DFT results

Calculations on cubic lutetium dihydride (applied [001]–[110] shear of +3%) with HSE06 yield a DOS within ~0.2 eV of E_F of 0.160 states/eV per atom, a mean magnitude of the group velocity on the Fermi surface of 8.744 10⁵ m/s, a strain energy E_s of 2.443 meV/atom and a shearing stress of 2.479 GPa.
With r²SCANh, we obtain for Sr2CuO2F in R-3m a computed minimum vertical band gap of 3.805 eV.